Calculated properties

With GGA-PBEsol, we obtain for C at the N position in epsilon-Fe3N (25% C doping) an a-axis lattice constant of 4.578 Å, a c lattice constant of 4.262 Å, a mean dopant-site bond length (CN = 6) of 1.890 Å and a ΔV/V (per-atom volumes) of 0.024 %.
With LAK, we obtain for TaMoAs4 (P1, no. 1) a density of states within about 0.4 eV of the Fermi energy of 0.393 states/eV per atom.